DFT results

r²SCAN on HSE06 geometries predicts that substitutional Mg on the Al site paired with substitutional Ge on the Al site in wurtzite AlN (charge -1, spin 1/2, about C1 symmetry, nucleus: N with 3 Al at 1.87 to 1.89 Å and 1 Ge at 1.99 Å, 1.99 Å from the atom with the most spin) (remark: this charge is never the stable one; in a test radical the isotropic part was over 25% off the all-electron value) has an a_iso(¹⁴N) of 80.2 MHz and a nitrogen-14 anisotropic hyperfine parameter (A∥ − a)/2 of 6.49 MHz.